Simulation summary

formula; space group; functional; 400–700 nm absorption cross section per volume of a sphere in water in the small-particle limit [μm²/μm³]; 700–1350 nm absorption cross section per volume of a sphere in water in the small-particle limit [μm²/μm³]
Hf10Ga6N; P-31m; DFT (r2SCAN); 15; 5.9
SrRhSi2; R-3m, rhombohedral; DFT (r2SCAN); 24; 11
MgSn3Se4; R-3m, rhombohedral; r2SCAN+rVV10; 7.6; 1.1
AgNi4Se8; F-43m, cubic; DFT (r2SCAN); 23; 5.9
YGe; Pnma, orthorhombic; DFT (r2SCAN); 11; 7.4
La2Ni2Si; Immm, orthorhombic; DFT (r2SCAN); 15; 4.3
Ca6Au5P; Cmmm, orthorhombic; DFT (r2SCAN); 33; 7.5
Mg8PtAu2; C2/m, monoclinic; DFT (r2SCAN); 17; 3.5